First-principles data

YRu2GeSi in I4mm, (100) surface, 4.2 Å film | r2SCAN | work function 4.40 eV
La3GaO in C2/m, (010) surface, 8.7 Å film | HISS | density of states within about 0.2 eV of the Fermi level 0.629 states/eV per atom
Cs2CuAuCl2Br4 in I4/mmm | PBEsol | volume 30.1 Å³/atom
K2YSbTe4 in P2/m, Bi substituting for Te (next to 2 Sb and 1 Y), 1 in 16 | r2SCAN+D3(BJ)-ATM | calculated widest gap near the Fermi level 1.332 eV | calculated gap between filled and empty levels 0.000 eV
monoclinic S2SeSn6Te3 in #12, (010)-oriented surface, 12.9 Å film | LDA | ionization energy 4.66 eV
orthorhombic La3Pd in #63, La_i^{0}, 24-atom cell | r2SCAN+SOC | density of states within about 0.4 eV of the Fermi level 1.153 states/eV per atom
Th2S2SeH2 in R-3m, sheet, 1 layer | optB86b-vdW | ionization energy 7.30 eV
rhombohedral HfS6VZr in #146, atomically thin sheet, 1 layer | rMS-RPBEl | net magnetic moment 0.11 μB/atom